[LDA] trigonal GeBiSb₃S₇ in P3m1: mean electron effective mass = 0.20 m_e
[AM05] fcc nickel, ferromagnetically ordered: net magnetic moment = 0.64 μB/atom; vs experiment: Ni (Fm-3m): saturation moment per atom 0.606 μB (at absolute zero)
[r2SCAN] rhombohedral AlGaSbAs in R3m: hole mass (harmonic mean over directions) = 0.147 m_e
[SevenNet-l3i5 (machine-learned potential)] rhombohedral VTa₄C₅ in R3̄m: bulk modulus = 319 GPa